## hcp Ru (20-21)[1-210] symmetric tilt grain boundary containing W, substitutional at the most open Ru site, one solute per 0.72 nm²
r2SCAN results
remark: this method missed its lab check
impurity segregation energy with respect to the substitutional position in bulk Ru (negative = attractive): -0.20 eV

## P at the Ru(0001)/TiN(111) coincidence interface with N-terminated TiN, on the most loosely packed Ru site, 1.01 nm²/solute, 16:13 matched surface cells, rotated 13.9°, TiN strained by 0.3%/0.3%
r2SCAN results
remark: not checked against measurements; an idealized interface, with no sites tried inside the TiN
impurity segregation energy with respect to the substitutional position in bulk Ru (negative = attractive): -0.23 eV

## Ti-segregated Ru(0001)/3C-SiC(111) coincidence interface, Si-terminated, interfacial solute density of one atom per 0.76 nm², 4:3 surface cells in coincidence at 30°, SiC side strained by 1.4% and 1.4%
PBEsol results
remark: not checked against measurements; an idealized interface, with no sites tried inside the SiC
lowest segregation energy, referenced to a substitutional site in bulk Ru (negative values favour segregation): -0.95 eV

## interfacial Cu at coincident Ru(0001)/TaN(0001) (WC type, N-terminated), Ru replaced by a solute atom 1.0 Å from the interface, coverage one solute per 1.01 nm², 16 and 13 surface cells matched, relative rotation 13.9°, TaN strained 2.2% and 2.2%
r2SCAN results
remark: not checked against measurements; an idealized interface, with no sites tried inside the TaN
impurity segregation energy with respect to the substitutional position in bulk Ru (negative = attractive): -0.22 eV